{"formula": "freestanding ZrO2 membrane with (001) faces and 6 cation layers, derived from the polar oIII polymorph (Pca2_1)", "case": "bulk polarization along c, both surfaces with 2 NH3 adsorbed apiece per 27 Å² cell, surface polarity assigned as cleaved", "xc": "r2SCAN+rVV10", "remark": "not checked against measurements; the film left that phase as it relaxed, and what it became depends on the search", "⟨d(M–NH3)⟩ for NH3 bound to 1 cation on the P+ face [Å]": 2.38, "average net Bader charge of 1-fold cation-coordinated NH3 at the positive polar surface [e]": 0.04, "average M–O_2c bond length on the positive polar face [Å]": 2.04, "mean Bader charge q_B of μ_2-O at the surface on the positive side of the polarization [e]": -1.29, "average M–O_4c bond length on the positive polar face [Å]": 2.21, "mean Bader charge q_B of μ_4-O at the surface on the positive side of the polarization [e]": -1.37}
{"formula": "the gas-phase dissociative ionization e⁻ + Si(NH2)(NMe2) → Si(NMe2)⁺ + NH2 + 2 e⁻", "xc": "CCSD(T)//ωB97X-D3(BJ)", "remark": "not checked against measurements", "thermochemical reaction threshold ΔE(0 K) [eV]": 10.59}
{"formula": "Zr(NMe2)4 adsorbed on bare α-Al2O3(0001)", "case": "molecular adsorption, coverage 0.73 nm⁻²", "xc": "ωB97M-V//r2SCAN+rVV10", "remark": "not checked against measurements", "E_ads (negative for stable adsorption) [eV]": -6.64}
{"formula": "cubic Cu", "sg": "No. 225", "case": "diffusion of the Mn_Cu-V_Cu complex, path: the lowest for long-range travel", "xc": "r2SCAN", "migration barrier E_m [eV]": 0.75}
{"formula": "cyclo[CH(SiH)CHCHCHCH]* → cyclo[CH(Si)CHCHCHCH]* + H* on the Si-terminated (10-12) surface of NbSi2", "xc": "RPBE//rev-vdW-DF2", "E_TS − E_IS, with the adsorbed reactant as initial state [eV]": 0.02}
{"formula": "SiH4 on the bare (10-10) surface of wurtzite ZnO", "case": "coverage 0.75 per nm², reacted: split into SiH3 (on O) and H (on Zn), 1 Si-H bond opened", "xc": "ωB97M-V//r2SCAN+rVV10", "remark": "not checked against measurements; other products may be lower", "reactive chemisorption energy, gas-phase reference (negative = exothermic) [eV]": -1.69}
{"formula": "otherwise bare Si(001)-2×1 surface with a full top layer of Ge atoms", "case": "reaction As (adatom) + Ge (top layer) → As (top layer) + Ge (adatom) (incorporation of an adatom), 2.36 nm² supercell", "xc": "r2SCAN+rVV10", "⟨r⟩ of the As–host bonds with As in the adatom position [Å]": 2.44, "mean As-host bond distance (As in the surface layer) [Å]": 2.44}
{"formula": "α-cristobalite SiO2 (101) with silanol number α_OH = 4.9 nm⁻² (single silanols)", "case": "Hf atom (in C10H26HfN3; bonded to 3 N, and to 2 O of the surface) of the adsorbed product of the step O-Hf(NEt2)3* → O-Hf(NHEt)(NEt2)2* + CH2=CH2 (earlier: Hf(NEt2)4 binds at O-H and loses NEt2 as HNEt2), coverage 0.61 × 10¹⁴ cm⁻²", "xc": "HSE06 ΔSCF on r2SCAN+rVV10 geometries", "remark": "its lab check passed, but had no case like this; its calibration, in a metal, may not carry over; the product may have lower forms; less sure for a transition metal in a compound", "binding energy E_b of the hafnium 4f7/2 level with respect to the vacuum level of the surface without adsorbates (calibrated to one measured line) [eV]": 20.93}
{"formula": "amorphous mixed oxide of indium, gallium and zinc in the atomic proportions 5:1:3", "case": "Ga atom (bonded to 4 O; 3.37 Å from the defect) at an O vacancy (charge +2; the missing O was bonded to 1 Ga and 2 Zn; nearest metals Zn at 2.4 Å, Zn at 2.5 Å, Ga at 2.7 Å, In at 2.9 Å and Ga at 3.4 Å)", "xc": "LAK on r2SCAN geometries", "remark": "such values missed their lab check; a learned potential made the glass; the sign means little, as η is near 1", "quadrupole interaction constant C_Q of the ⁷¹Ga nucleus [MHz]": 14.5}
{"formula": "SiO2 on Si(111) (model 2)", "case": "Si dangling bond (backed by three Si, a centre of the Pb family) near the interface, 1.1 Å into the Si from interface 2", "xc": "HSE06", "remark": "one site in one model; this method missed its lab check", "isotropic 29Si hyperfine parameter at the most spin-polarized atom in charge state 0 [MHz]": -281.6}
{"formula": "wurtzite GaN", "sg": "No. 186", "case": "Fe_i, global-minimum configuration found for each charge state", "xc": "HSEsol", "remark": "not checked against measurements", "trace of the relaxation volume tensor for q = +3, E_F at the VBM [Å³]": 14.2, "relaxation volume (charge state +3, electron reservoir at the CBM) [Å³]": 31.9, "dE_f/dε_∥ ((001) biaxial strain, tension positive, charge state +3, E_F = E_VBM) [meV/%]": -382, "formation energy strain slope, uniaxial tension ∥ [100], q = +3, E_F − E_VBM = 0 [meV/%]": -128}
{"formula": "c-[CH(O)CHCHCHCH]* + O* → c-[CCHCH(O)CHCH]* + OH* on Mo(321)", "xc": "r2SCAN+rVV10//rev-vdW-DF2", "remark": "not checked against measurements", "reaction energy with each species adsorbed separately [eV]": 0.67}
{"formula": "InGaZnO4", "sg": "P2/m", "case": "N on O's site next to a vacancy of O, with its cations ordered, on the O site with 2 Ga + 2 Zn neighbours at a mean 1.99 Å and the O site with 2 Ga + 2 Zn neighbours at a mean 2.03 Å, net spin 1 μB at charge 0 and 0 μB at charge -1", "xc": "HSE06", "remark": "one charge is never the lowest (negative U); such values missed their lab check", "spectral width of the emission at T = 0 K (h⁺ capture, initial q = -1) [eV]": 0.43}
{"formula": "unmodified tungsten (110)", "case": "ordered monolayer of the phosphonic acid C4H11O3P (R-PO(OH)2 → RPO3H* + ½ H2, R = butyl), molecular coverage 4.04 nm⁻², 2 per periodic cell", "xc": "rev-vdW-DF2", "remark": "this kind of calculation missed its lab check", "coating thickness t (highest atom of the surface before coating to highest atom of the monolayer, H ignored) [Å]": 7.0}
{"formula": "AuCu3-type In3Sc", "case": "r²SCAN geometry", "xc": "PBEsol", "specific Sharvin conductance, (001) plane [×10¹⁵ S/m²]": 0.693, "specific Sharvin conductance, (110) plane [×10¹⁵ S/m²]": 0.690, "specific Sharvin conductance, (111) plane [×10¹⁵ S/m²]": 0.678}
{"formula": "gas-phase reaction InH2Et → InH + C2H6", "xc": "r2SCAN-D4//PBE0-D3(BJ)", "remark": "not checked against measurements", "reaction enthalpy ΔH_r at T = 298 K [kJ/mol]": -23.2}